{"formula": "bare (-111) surface of monoclinic HfO2", "case": "C atom (in CH3Cl2Si; bonded to 3 H and Si) of reacted SiMeCl3 (split into CH3Cl2Si (on Hf and O) and Cl (on Hf)), coverage 0.76 per nm²", "xc": "PBEsol ΔSCF on r²SCAN+rVV10 geometries", "remark": "not checked against measurements; other products may be lower", "core-level C 1s binding-energy shift (relative to C bonded to 3 H and Si in gaseous SiMeCl3) [eV]": -0.76}
{"formula": "gaseous InMe(tBu)", "case": "name: (tert-butyl)(methyl)indium", "xc": "binary-encounter-Bethe (BEB) theory on G0W0 levels//ωB97X-D3(BJ)", "remark": "not checked against measurements", "electron energy at which the ionization cross section peaks [eV]": 70}
{"formula": "reactant complex for gas-phase oxidative addition of NH3 to IrH(PF3)3 to give IrH2(NH2)(PF3)3", "case": "singlet", "xc": "r²SCAN-D4//ωB97X-D3(BJ)", "remark": "not checked against measurements; strong spin-orbit coupling is left out", "enthalpy relative to the separated reactants at 298 K [kJ/mol]": -103.3}
{"formula": "gas-phase dissociation Y(NHMe)3 → Y(NHMe)2 + NHMe", "xc": "ωB97M-V//ωB97X-D3(BJ)", "remark": "not checked against measurements", "bond dissociation energy (BDE) at 0 K [eV]": 3.84}